First-principles data

Within HSE06 with spin-orbit coupling, Nb₃Bi₄LiO₁₄ (C2/c) is found to have a share of Rashba's pattern in the conduction edge's spins in HSE06 of 0.00 %, a valley splitting of the valence edge in HSE06 of 0.000 meV and an excess of the least direct gap over the band gap with spin-orbit coupling in HSE06 of 0.06 eV.